Simulation summary

NbSe2Br2 (C2/m, #12) by HSE06+D3 → mean distance from the Br site to its 2 nearest neighbours 2.750 Å